DFT results

Crystal  System  Method  Remark  Lowest-energy removal cost among the sites examined, any ligands taken off the surface [eV]
bare 2×2-reconstructed Si(111) containing adatoms and rest atoms, following hydrogen adsorption to 5.2 × 10¹⁴ cm⁻²  removal of one surface atom as SiH2(g), 1.53 nm² surface cell  r²SCAN+rVV10  not checked against measurements; a rebuilt layer, which a real surface needn't reach; an upper bound  5.24